Q: What does optB88-vdW//rev-vdW-DF2 give for the elementary step SiH4* → SiH3* + H* on the Si termination of Mo3Si(110) at 7.4 nm⁻² Br precoverage (A = 1.35 nm²) (remark: the same calculation in rev-vdW-DF2 missed its lab check on clean surfaces' barriers; it binds differently on the clean surface)?
A: The ΔΔE_TS (covered − clean, each vs. gas phase) is 1.66 eV.

Q: What does r²SCAN with semicore states give for an O atom (bonded to 2 Ga and 1 Zn at 1.83 to 1.99 Å) in amorphous gallium zinc oxide with an atomic Ga:Zn ratio of 1:1 (pristine, quenched model 4) (remark: such values missed their lab check; a learned potential made the glass; the sign means little, as η is near 1)?
A: The ¹⁷O C_Q is -4.80 MHz.

Task: estimate the PBEsol on HSE06 geometries result for a F atom occupying an O lattice site complexed with a La atom occupying a Zr lattice site in HfZrO4 (HZO) [Pc, no. 7] (polar orthorhombic phase, Hf and Zr in alternate (001) planes, charge -1, spin 1/2, on the O site with 1 Hf and 2 Zr at a mean 2.11 Å, about C1 symmetry, nucleus: Zr with 6 O at 2.11 to 2.42 Å and 1 F at 2.17 Å, with the most spin) (remark: this charge is never the stable one).
Answer: net unpaired spin inside the atomic Voronoi polyhedron 0.360 electrons

Task: estimate the DFT-r2SCAN result for an O atom (bonded to 2 In and 1 Ga; to 2 In, 1 Ga and 1 Zn without the defect; 1.72 Å from the defect) at interstitial H (charge +1; as a hydroxyl; nearest metals In at 2.6 Å, Ga at 2.6 Å, In at 2.7 Å, In at 3.1 Å and In at 3.2 Å) in amorphous indium gallium zinc oxide with an atomic ratio of In:Ga:Zn = 2:1:3 (remark: not checked against measurements; a learned potential made the glass; includes a lasting rearrangement of the glass; without the cell's charged background, about 0.2 eV higher per unit of positive charge; with the core hole its sign may differ).
Answer: initial-state chemical shift of the O 1s binding energy from its mean in the defect-free film 0.18 eV and change in the atom's initial-state O 1s binding energy on introducing the defect -0.33 eV

Q: What does harmonic transition-state theory on r²SCAN+rVV10//rev-vdW-DF2 give for the reaction Ru(tmm)(CO)3* → Ru(CH2C(CH)CH2)(CO)3* + H* on Al-terminated RuAl(100) precovered with 14.9 Al per nm² (1.61 nm² cell, tmm: trimethylenemethane) (remark: the same calculation in rev-vdW-DF2 missed its lab check on clean surfaces' barriers; the surface itself rearranges; an adsorbed state may be short-lived; the layer is metastable; a lower path, on which other bonds change too, may exist; may be too fast, as any rise to the separated fragments isn't counted)?
A: The log10 of the forward rate constant in s⁻¹ at 200 °C is -10.0, the log10 of the forward rate constant in s⁻¹ at 300 °C is -5.4 and the log10 of the forward rate constant in s⁻¹ at 400 °C is -2.1.

Task: estimate the r²SCAN+rVV10 result for a surface O atom (bonded to 2 Al, and to Mg of the adsorbate; level with the adsorbate-free surface's top heavy atom; one of 2 alike) beside the adsorbed product of the step O-H* + O-Mg(C5H5)* → (O)2Mg* + CpH (earlier: MgCp2 binds at O-H and loses Cp as CpH) on hydroxylated α-Al2O3 (0001) facet with bridge-bonded OH at a surface concentration of 15.3/nm² (adsorbate coverage of 0.73 per nm²) (remark: the product may have lower forms).
Answer: distance from O to its nearest bonded Al neighbour 1.77 Å, max. O-Al bond distance 1.84 Å and O–Mg(ads) bond length 1.82 Å

Q: What does r²SCAN ΔSCF on r²SCAN+rVV10 geometries give for a C atom (in C2H6Al; bonded to 3 H and Al; one of 2 alike) of reacted AlMe3 (split into C2H7AlO (with OH from the slab, with no bond to the surface) and CH3 (on Si)) on Si0.5Ge0.5(100) with Si–OH and Ge–H on every dimer, alternating sides along the dimer row (adsorbate coverage of 0.82 per nm²) (remark: its lab check passed, but had no case like this; one random arrangement of the alloy; other products may be lower)?
A: The C 1s BE (vs. E_vac of the adsorbate-free surface, one-point calibration to experiment) is 288.14 eV.

Q: What does DFT-r2SCAN give for an O vacancy complexed with H at an interstitial site in baddeleyite-type hafnium oxide (O site with 3 Hf ligands, mean bond length 2.08 Å, net spin moment 1 μB when the charge is 0 and 0 μB when it is -1, metastable geometry at charge -1) (remark: one charge is never the lowest (negative U); one vibration describes it poorly; from an extrapolated curve; such values missed their lab check)?
A: The Huang–Rhys factor S for relaxation in charge state -1 from the geometry of charge state 0 is 14.

Q: What does DFT-PBEsol give for the step along [-111] on the (211) surface of W (tungsten) [Im-3m, no. 229] (obtained from the unreconstructed stepped (523) surface with single-layer steps and 11.2 Å terraces) (remark: the same calculation in r2SCAN+rVV10 missed its lab check; not converged with the slab's thickness or the k-mesh)?
A: The step energy per repeat unit along the edge is 177 meV and the ledge energy per unit length is 64.7 meV/Å.

Task: estimate the DFT (LDA) result for polar orthorhombic ZrO2 (space group Pca2_1) with 3.12% of the cations replaced by Ca and 3.12% by W (fully relaxed, single Zr30CaWO64 SQS) (remark: not checked against measurements).
Answer: mean high-frequency relative permittivity 5.54

Task: estimate the HSE06-D3(BJ)//r²SCAN+rVV10 with a CCSD(T) cluster correction result for the etch step (*Si)(*SiH)Si(OH)2 + H2O(g) → (*SiH)Si(OH)3 + *SiH (H2O breaking the Si-Si back bond; once the site has reacted with 1 H2O) on Si(110) with a single hydrogen atom chemisorbed on each first-layer silicon atom (in-plane cell area of 1.25 nm²) (remark: not checked against measurements).
Answer: binding energy of the reactant to the surface (negative if bound) -0.45 eV and ΔE (separated reactants → product) -1.53 eV

Task: estimate the DFT-PBEsol result for diffusion of the interstitial B along the Σ3 (112)[1-10] symmetric tilt grain boundary in L12 Al3Sc (remark: not checked against measurements; a path might leave an antisite behind).
Answer: activation energy for migration along [11-1] 1.96 eV, lowest-direction migration energy relative to bulk -0.31 eV and migration barrier in the easiest direction minus the bulk's, plus the segregation energy -1.47 eV